Simulation summary

- amorphous SiO₂ surface at a coverage of 4.1 OH per nm², surface O atom (bonded to Si, and to Ti of the adsorbate; 0.5 Å below the adsorbate-free surface's top heavy atom; one of 2 alike) beside the adsorbed product of the step O-H* + O-TiI3* → (O)2TiI2* + HI (earlier: TiI4 binds at O-H and loses I as HI), at a coverage of 0.69/nm²: r²SCAN on r²SCAN+rVV10 geometries (remark: one small patch, and a learned potential made the glass; the surface is metastable, as it has a lower form; the product may have lower forms) initial-state Bader charge of O (no core hole) -1.34 e, Bader charge on O in the core-hole state, including the charge of the hole -0.80 e
- hydroxyl-terminated α-Al₂O₃(0001) at a bridging OH coverage of 15.3 nm⁻², surface O atom (bonded to H and 2 Al, and to Ta of the adsorbate; donating 2 H bonds to O; level with the adsorbate-free surface's top heavy atom) beside the adsorbed product of the step O-H* + O-TaCl4* → (O)2TaCl3* + HCl (earlier: TaCl5 binds at O-H and loses Cl as HCl), at a coverage of 0.73/nm²: r²SCAN on r²SCAN+rVV10 geometries (remark: the product may have lower forms) initial-state Bader charge of O (no core hole) -1.48 e, Bader charge on O in the core-hole state, including the charge of the hole -0.93 e
- fluorinated anatase TiO₂(101), with 5.2 terminal F and 5.2 bridging F per nm², surface O atom (bonded to 2 Ti; 3.5 Å below the adsorbate-free surface's top heavy atom) beside intact adsorbed acetylacetone (enol), at a coverage of 0.86/nm²: r²SCAN on r²SCAN+rVV10 geometries (remark: a bond of the surface opens) initial-state Bader charge of O (no core hole) -1.05 e, Bader charge on O in the core-hole state, including the charge of the hole -0.69 e
- monoclinic hafnia [#14], strontium-on-hafnium substitution adjacent to a nitrogen-on-oxygen substitution, charge state -1, at the O site coordinated by 3 Hf at 2.04–2.14 Å: r2SCAN O Bader charge averaged over 2 atoms located 3.1 Å from the center of the defect -1.34 e, Bader charge on a single O atom at 3.5 Å from the defect centre -1.36 e, Bader charge on a single Hf atom at 3.5 Å from the defect centre 2.64 e, O Bader charge averaged over 2 atoms located 3.9 Å from the center of the defect -1.34 e
- bare hexagonal La2O3(0001), surface O atom (bonded to 3 La, and to Ru of the adsorbate; 0.1 Å above the adsorbate-free surface's top heavy atom) beside intact adsorbed RuO4, coverage 0.83 per nm²: r²SCAN on r²SCAN+rVV10 geometries (remark: a little less sure, as it converged slowly) Bader charge on O in the core-hole state, including the charge of the hole -0.82 e
- HfZrO4 [Pc], Sc on Hf's site next to W on Hf's site, polar orthorhombic phase, Hf and Zr in alternate (001) planes, charge +1: r2SCAN Bader charge on a single O atom at 4.0 Å from the defect centre -1.33 e
- zircon-type ZrSiO₄, fluorine-on-oxygen substitution adjacent to an aluminum-on-silicon substitution, defect charge of 0: r2SCAN Bader charge on a single O atom at 2.0 Å from the defect centre -1.44 e, O Bader charge averaged over 2 atoms located 2.2 Å from the center of the defect -1.43 e, Bader charge on a single Zr atom at 2.7 Å from the defect centre 2.75 e, O Bader charge averaged over 2 atoms located 3.0 Å from the center of the defect -1.49 e, Bader charge on a single Zr atom at 3.0 Å from the defect centre 2.75 e, O Bader charge averaged over 2 atoms located 3.1 Å from the center of the defect -1.48 e
- hydroxylated monoclinic ZrO₂(-111) surface (4.5 bridging OH/nm²), O atom (bonded to C, and to Zr of the surface) of intact adsorbed dicobalt hexacarbonyl tert-butylacetylene, at a coverage of 0.75/nm²: r²SCAN on r²SCAN+rVV10 geometries (remark: at best metastable, as a reacted form is lower) initial-state Bader charge of O (no core hole) -1.19 e
- beta-gallium(III) oxide [#12], lithium-on-gallium substitution adjacent to a calcium-on-gallium substitution, q = -1, 4-fold and 6-fold coordinated Ga sites, host Ga–O bond lengths 1.84–1.87 Å and 1.94–2.07 Å, respectively: r2SCAN O Bader charge averaged over 2 atoms located 3.4 Å from the center of the defect -1.33 e, Bader charge on a single O atom at 4.0 Å from the defect centre -1.31 e, Bader charge on a single Ga atom at 4.1 Å from the defect centre 1.99 e, O Bader charge averaged over 2 atoms located 4.1 Å from the center of the defect -1.31 e, Bader charge on a single O atom at 4.6 Å from the defect centre -1.31 e
- Si₀.₅Ge₀.₅(100) slab with one Si-bound OH and one Ge-bound H per dimer, alternating between the two sides of the row, surface O atom (bonded to Si, and to Hf of the adsorbate; level with the adsorbate-free surface's top heavy atom) beside reacted Hf(NMe2)4 (turned into C8H25HfN4 (with H from the slab, on O)), at a coverage of 0.82/nm²: r²SCAN on r²SCAN+rVV10 geometries (remark: one random arrangement of the alloy; other products may be lower) initial-state Bader charge of O (no core hole) -1.49 e, Bader charge on O in the core-hole state, including the charge of the hole -0.88 e
- magnesium oxide, vanadium-on-magnesium substitution, charge +3, atom: O with 1 V at 1.90 Å and 5 Mg at 2.16 to 2.40 Å, 1.9 Å from the defect: r2SCAN ground-state partial charge on oxygen from Bader analysis -1.41 e, defect-induced change in the Bader charge on oxygen 0.26 e
- hydroxylated rutile SnO2(110), with 4.7 terminal OH and 4.7 bridging OH per nm², surface O atom (bonded to 2 Sn, and to In of the adsorbate; 0.7 Å below the adsorbate-free surface's top heavy atom) beside the adsorbed product of the step O-InMe2* + H2O → O-InMe(OH)* + CH4 (earlier: InMe3 binds at O-H and loses Me as CH4), coverage 0.78 per nm²: r²SCAN on r²SCAN+rVV10 geometries (remark: the product may have lower forms) initial-state Bader charge of O (no core hole) -1.28 e, Bader charge on O in the core-hole state, including the charge of the hole -0.79 e